| Crystal | Symmetry | Case | Theory | Energy of hydrogen adsorption with the revised Perdew–Burke–Ernzerhof (RPBE) functional [eV] | Energy of sulfur adsorption with the revised Perdew–Burke–Ernzerhof (RPBE) functional [eV] | RPBE adsorption energy difference E_ads(H) − E_ads(S) [eV] |
|---|---|---|---|---|---|---|
| K2Pd2Sb | R-3m | (0001) surface | RPBE | 0.05 | -1.178 | 1.22 |